Computed values

rubidium copper gold chloride RbCuAuCl₆ [P1, no. 1]
functional: r2SCAN+U+rVV10
magnetic moment per atom: 0.11 Bohr magnetons per atom

Rb₃K₃Te₂S₄ [P-62m, no. 189]
functional: r2SCAN+rVV10
effective mass of electrons along the crystallographic c axis: 0.072 m₀

tetragonal Ni₁₂P₅
functional: r2SCAN meta-GGA
real permittivity ε′ at 633 nm: -2.6
imaginary relative permittivity (2nk) at 633 nm: 18

C15H13N3O4 [P21]
functional: r2SCAN+rVV10
minimum H–N interatomic distance: 1.03 Å
minimum C–H interatomic distance: 1.08 Å
minimum O–N interatomic distance: 1.22 Å
minimum C–O interatomic distance: 1.23 Å
minimum C–N interatomic distance: 1.28 Å
nearest-neighbour spacing d(C–C): 1.38 Å

K11Mn4O16 [I-42m]
functional: r2SCAN+U
minimum Mn–O interatomic distance: 1.67 Å
minimum K–O interatomic distance: 2.55 Å

strontium silver silicide SrAg₂Si₂ [P4/nmm, no. 129]
functional: r2SCAN meta-GGA
mean Bader effective charge Q_B of Sr: 1.40 e
mean Bader effective charge Q_B of Ag: -0.51 e
mean Bader effective charge Q_B of Si: -0.19 e

Cr2RuIr9 [P4/mmm]
functional: r2SCAN meta-GGA
magnitude of the Ru quadrupole coupling constant: 4.79 MHz
position of the highest-frequency peak in the ruthenium NQR spectrum: 1.44 MHz

alpha-TeI [P-1]
functional: r2SCAN+rVV10
electron effective mass at 6° from the c axis: 0.24 m₀
electron effective mass at 8° from the b axis: 0.28 m₀
effective mass of electrons at an angle of 9° to the normal of the (100) plane: 0.53 m₀

intermetallic TaCoPd [C2/m, no. 12]
functional: r2SCAN meta-GGA
magnetic moment per atom: 0.00 Bohr magnetons per atom

Ag3SeF2 [Immm]
functional: r2SCAN meta-GGA
resistivity–mean free path product along the worst axis: 263 ×10⁻¹⁶ Ω m²

C₁₂H₁₀N₂ [Pc, no. 7]
functional: r2SCAN+rVV10
ΔH_f: 0.04 eV/atom

Y₆GeP₂S₃ [C2/m, no. 12]
functional: r2SCAN meta-GGA
zz component of the Ge electric-field-gradient tensor in its principal axis system: 0.48 ×10²¹ V/m²
asymmetry parameter η of the Ge EFG tensor: 0.84
magnitude of the Ge quadrupole coupling constant: 2.25 MHz
position of the highest-frequency peak in the germanium NQR spectrum: 0.353 MHz
zz component of the P electric-field-gradient tensor in its principal axis system: 0.69 ×10²¹ V/m²
asymmetry parameter η of the P EFG tensor: 0.35

intermetallic Y₃Mg₉Pd₂ [Immm, no. 71]
functional: r2SCAN meta-GGA
n(Y 4d) per atom summed over filled states: 2.5
centroid of the occupied Y 4d PDOS (E_F = 0): -1.38 eV
n(Pd 4d) per atom summed over filled states: 9.5
centroid of the occupied Pd 4d PDOS (E_F = 0): -3.21 eV

intermetallic Ca₃ZrPd₄ [P4/mmm, no. 123]
functional: r2SCAN meta-GGA
zz component of the Zr electric-field-gradient tensor in its principal axis system: 5.26 ×10²¹ V/m²
asymmetry parameter η of the Zr EFG tensor: 0.00
magnitude of the Zr quadrupole coupling constant: 22.4 MHz
position of the highest-frequency peak in the zirconium NQR spectrum: 6.71 MHz

cesium terbium dysprosium sulfide Cs₃Tb₂DyS₆ [C2/m, no. 12]
functional: r2SCAN+rVV10
electron DOS effective mass: 1.2 m₀
electron effective density of states (Nc) at 300 K: 3.1e+19 per cm³
energy separation between the two lowest conduction bands: 0.58 eV
hole effective mass m_p*: 0.98 m₀
DOS effective mass m*_DOS (holes): 1.9 m₀
N_v at 300 K: 6.4e+19 per cm³

cesium lithium plutonium chloride CsLiPuCl₄ [P2₁/m, no. 11]
functional: r2SCAN+rVV10
m(Pu): 5.38 μB

KAg₂IBr₈ [P-1, no. 2]
functional: r2SCAN+rVV10
centroid of the occupied Br 4p PDOS (E_VBM = 0): -2.10 eV

C₄H₈AgN₃S [P2₁/m, no. 11]
functional: r2SCAN + SOC
energy separation of the spin-split valence bands: 0.00 meV
valence-band linear Rashba/Dresselhaus spin-splitting coefficient: 0.00 eV Å
spin splitting of the conduction band: 0.00 meV
conduction band spin splitting parameter α_c: 0.00 eV Å

La₂Pd₆AsP [Pmmn, no. 59]
functional: r2SCAN meta-GGA
magnitude of the As quadrupole coupling constant: 31.4 MHz
position of the highest-frequency peak in the arsenic NQR spectrum: 18.0 MHz
zz component of the P electric-field-gradient tensor in its principal axis system: 0.74 ×10²¹ V/m²
asymmetry parameter η of the P EFG tensor: 0.21

EuRu2Si2 [I4/mmm]
functional: r2SCAN meta-GGA
imaginary part of the interband dielectric function at 0.5 eV: 44
imaginary part of the interband dielectric function at 0.75 eV: 37
imaginary part of the interband dielectric function at 1 eV: 31
imaginary part of the interband dielectric function at 1.25 eV: 21
imaginary part of the interband dielectric function at 1.5 eV: 13
imaginary part of the interband dielectric function at 2 eV: 15

gold bismuth arsenide Au₂BiAs [R-3m, no. 166]
functional: HSE06 hybrid DFT
calculated band-gap energy (incl. SOC): 0.00 eV

nickel copper silicide Ni₄CuSi [C2/m, no. 12]
functional: r2SCAN meta-GGA
minimum Ni–Si interatomic distance: 2.31 Å
minimum Ni–Cu interatomic distance: 2.44 Å

manganese tantalum oxide MnTaO₄ [P2/c, no. 13]
functional: HSE06 hybrid DFT
calculated E_g^dir: 2.26 eV
calculated band-gap energy (incl. SOC): 2.26 eV

Ca₂Fe₂Si₂C [C2/m, no. 12]
functional: r2SCAN meta-GGA
n(Fe 3d) per atom summed over filled states: 7.0
centroid of the occupied Fe 3d PDOS (E_F = 0): -2.17 eV
n(Si 3p) per atom summed over filled states: 3.3
centroid of the occupied Si 3p PDOS (E_F = 0): -2.77 eV
n(C 2p) per atom summed over filled states: 3.4
centroid of the occupied C 2p PDOS (E_F = 0): -3.39 eV

La5Ir2Au2 [Cmce]
functional: r2SCAN meta-GGA
minimum La–Ir interatomic distance: 2.97 Å
minimum La–Au interatomic distance: 3.19 Å

O3-KCrS₂
functional: r2SCAN meta-GGA
VBM offset between the two spin channels: 0.17 eV
energy of the other spin channel's band edge above the conduction band minimum: 0.28 eV

rubidium barium protactinium oxide RbBaPaO₄ [I4mm, no. 107]
functional: r2SCAN meta-GGA
zz component of the Rb electric-field-gradient tensor in its principal axis system: -3.23 ×10²¹ V/m²
asymmetry parameter η of the Rb EFG tensor: 0.00
magnitude of the Rb quadrupole coupling constant: 10.4 MHz
position of the highest-frequency peak in the rubidium NQR spectrum: 5.21 MHz
zz component of the Ba electric-field-gradient tensor in its principal axis system: -10.8 ×10²¹ V/m²
asymmetry parameter η of the Ba EFG tensor: 0.00

intermetallic ZrIr₆Al₅ [Cmmm, no. 65]
functional: r2SCAN meta-GGA
bulk modulus: 239 GPa

BaB2S4 [P21/c]
functional: r2SCAN meta-GGA
calculated E_g^dir: 2.98 eV

CN [Pnnm, no. 58]
functional: r2SCAN meta-GGA
average volume of carbon atoms by Bader partitioning: 3.8 Å³
average volume of nitrogen atoms by Bader partitioning: 8.5 Å³

cesium copper selenide Cs₃Cu₈Se₆ [C2/m, no. 12]
functional: r2SCAN meta-GGA
CIE L*: 58
a* value: -3
CIE b*: 2
C* (CIELAB color): 3

gadolinium nickel oxide GdNi₇O₁₂ [Im-3, no. 204]
functional: r2SCAN+U
Gd 5d projected DOS at the Fermi level (states/eV per Gd atom): 0.014
Gd 4f projected DOS at the Fermi level (states/eV per Gd atom): 0.003
Ni 3d projected DOS at the Fermi level (states/eV per Ni atom): 0.15
O 2p projected DOS at the Fermi level (states/eV per O atom): 0.16